r²SCAN predicts that MnScInS3 in Cmcm has a distance to the next valence band of its spin of 0.52 eV.
r²SCAN gives tetragonal SrCa₂MgNi in P4/mmm (remark: metallic, and in good metals electrons carry most of the heat) a bulk over shear modulus of 1.64, a longitudinal sound speed of 4.36 km/s, a transverse sound speed of 2.53 km/s, a mean sound speed of 2.81 km/s, a Debye temperature of 264 K and a minimum lattice thermal conductivity of 0.52 W/(m K).
r²SCAN predicts that Sr2GaVO6 in Fm-3m has a gap slope with pressure of 11.1 meV/GPa, a calculated gap slope with log volume of -2.05 eV, a calculated least direct gap slope with log volume of -2.21 eV and a hydrostatic bulk modulus of 185 GPa.
r2SCAN+U+rVV10 predicts that tetragonal Rb₂CdCrCl₆ in I4/mmm has a mean spins with what they induce (Cr) of 4 μB.
r²SCAN predicts that monoclinic ZrTaO₄ in P2₁/c has a mean Bader basin volume (Zr) of 10.7 Å³, a mean Bader basin volume (Ta) of 9.9 Å³ and a mean Bader basin volume (O) of 13.4 Å³.
r2SCAN+rVV10 gives monoclinic C₇H₉CuIN in C2/c a mean Bader charge (N) of -1.33 e, a mean Bader charge (H) of 0.05 e, a mean Bader charge (Cu) of 0.46 e, a mean Bader charge (C) of 0.13 e and a mean Bader charge (I) of -0.47 e.
r²SCAN predicts that orthorhombic Ba₃SrSi₂ in Pmc2₁ has an electron mass (along c) of 0.52 m_e, an electron mass (along a) of 0.55 m_e and an electron mass (along b) of 0.87 m_e.
HSE06 predicts that rhombohedral Tb₂SnI₂ in R3̄m (remark: 4f levels left out) has a calculated least direct gap of 0.75 eV.